{"formula": "lone iridium atom on a free-standing one-layer 1T-HfSe2 membrane with one missing Se atom in the top face", "case": "adsorbed from above, 47-atom sheet supercell", "xc": "r2SCAN+rVV10", "remark": "the spin state depends on the k-mesh", "highest occupied level relative to vacuum on the atom side [eV]": -5.88, "E_LUMO − E_vac (atom side) [eV]": -5.85}
{"formula": "one Sb atom on a freestanding ML h-BN membrane with a single N-site vacancy (V_N)", "case": "adsorbed from above, 71-atom sheet supercell", "xc": "HSE06+rVV10 on r2SCAN+rVV10 geometries", "highest occupied level relative to vacuum on the atom side [eV]": -6.20, "E_LUMO − E_vac (atom side) [eV]": -1.85}
{"formula": "free-standing monolayer 1H-MoSe2 with one Se vacancy in the upper face", "case": "supercell containing 80 atoms, periodic in-plane", "xc": "r2SCAN+rVV10", "highest filled level relative to the vacuum (upper face) [eV]": -5.60, "lowest empty level relative to the vacuum (upper face) [eV]": -4.42}
{"formula": "one Fe atom on free-standing monolayer 1T-HfS2 with two S vacancies, one in each face and as close as they can be", "case": "where it lands, in a periodic sheet of 46 atoms", "xc": "r2SCAN+rVV10", "highest occupied level relative to vacuum on the atom side [eV]": -5.01, "E_LUMO − E_vac (atom side) [eV]": -4.90}
{"formula": "single Ti atom on freestanding monolayer 1H-MoSe2 with one Mo and its six coordinating Se atoms removed", "case": "adsorption minimum, periodically repeated 74-atom sheet", "xc": "r2SCAN+rVV10", "highest occupied level relative to vacuum on the atom side [eV]": -5.44, "E_LUMO − E_vac (atom side) [eV]": -5.23}